{"formula": "monoclinic zirconium oxide", "sg": "P21/c, monoclinic", "case": "nearest-neighbor Ca_Zr–Ca_Zr pair", "xc": "HSE06", "remark": "the host may rearrange around Ca_Zr–Ca_Zr(-2)", "metastable trap level Et − Ev (-2/-3) [eV]": 2.49, "metastable trap depth Ec − Et (-2/-3) [eV]": 2.71}
{"formula": "ordered Hf0.5Zr0.5O2", "sg": "Pc, monoclinic", "case": "nearest-neighbor Sr_Hf–La_Hf pair, compositionally ordered alloy", "xc": "r2SCAN", "metastable trap level Et − Ev (-2/-3) [eV]": 0.57}
{"formula": "zirconium orthosilicate", "sg": "I41/amd, tetragonal", "case": "nearest-neighbor v_Si–P_Si pair", "xc": "HSE06", "remark": "P_Si–v_Si can rearrange into a lower defect", "metastable trap level Et − Ev (0/-1) [eV]": 2.77, "metastable trap depth Ec − Et (0/-1) [eV]": 3.68, "metastable trap level Et − Ev (-1/-2) [eV]": 2.55, "metastable trap depth Ec − Et (-1/-2) [eV]": 3.90, "metastable trap level Et − Ev (-2/-3) [eV]": 2.49, "metastable trap depth Ec − Et (-2/-3) [eV]": 3.96}
{"formula": "monoclinic hafnium dioxide", "sg": "P21/c, monoclinic", "case": "nearest-neighbor Ba_Hf–Al_Hf pair", "xc": "PBE0", "remark": "the host may rearrange around Al_Hf–Ba_Hf(-1)", "metastable trap level Et − Ev (-1/-2) [eV]": 2.70}
{"formula": "low quartz (silicon dioxide)", "case": "nearest-neighbor F_O–Al_Si pair", "xc": "HSE06", "metastable trap level Et − Ev (0/-1) [eV]": 7.38, "metastable trap depth Ec − Et (0/-1) [eV]": 0.41, "metastable trap level Et − Ev (-1/-2) [eV]": 6.07, "metastable trap depth Ec − Et (-1/-2) [eV]": 1.71}
{"formula": "IGZO", "sg": "P2/m, monoclinic", "case": "nearest-neighbor v_O–v_O pair, compositionally ordered alloy", "xc": "HSE06", "remark": "v_O–v_O(+4) may not be converged", "metastable trap level Et − Ev (+4/+3) [eV]": 2.23, "metastable trap depth Ec − Et (+4/+3) [eV]": 0.76}
{"formula": "corundum (aluminium oxide)", "case": "nearest-neighbor Ca_Al–C_Al pair", "xc": "HSE06", "remark": "C_Al–Ca_Al(-6) can rearrange into a lower defect; C_Al–Ca_Al(-6) has rearranged away from the named sites; the host may rearrange around C_Al–Ca_Al(-6); C_Al–Ca_Al(-6) may not be converged", "metastable trap level Et − Ev (-5/-6) [eV]": 7.08, "metastable trap depth Ec − Et (-5/-6) [eV]": 1.03}
{"formula": "beta-gallia", "sg": "C2/m, monoclinic", "case": "nearest-neighbor O_i–O_i pair", "xc": "HSE06", "remark": "O_i–O_i(-4) may not be converged", "metastable trap level Et − Ev (-3/-4) [eV]": 3.39, "metastable trap depth Ec − Et (-3/-4) [eV]": 0.79}
{"formula": "beta-silicon nitride", "sg": "P63/m, hexagonal", "case": "nearest-neighbor O_i–H_i pair", "xc": "r2SCAN", "remark": "the host may rearrange around H_i–O_i(-1)", "metastable trap level Et − Ev (0/-1) [eV]": 0.73}
{"formula": "wurtzite aluminum nitride", "case": "nearest-neighbor S_N–B_Al pair", "xc": "HSE06", "metastable trap level Et − Ev (+1/0) [eV]": 5.15, "metastable trap depth Ec − Et (+1/0) [eV]": 0.44, "metastable trap level Et − Ev (0/-1) [eV]": 5.10, "metastable trap depth Ec − Et (0/-1) [eV]": 0.50}
{"formula": "4H-silicon carbide", "sg": "P63mc, hexagonal", "case": "nearest-neighbor F_i–Be_Si pair", "xc": "HSE06", "remark": "Be_Si–F_i can rearrange into a lower defect", "metastable trap level Et − Ev (-2/-3) [eV]": 2.38, "metastable trap depth Ec − Et (-2/-3) [eV]": 0.76}
{"formula": "anatase titania", "sg": "I41/amd, tetragonal", "case": "nearest-neighbor Mg_Ti–F_O pair", "xc": "HSE06", "remark": "the host may rearrange around F_O–Mg_Ti(+1)", "metastable trap level Et − Ev (+1/0) [eV]": 1.24, "metastable trap depth Ec − Et (+1/0) [eV]": 2.41}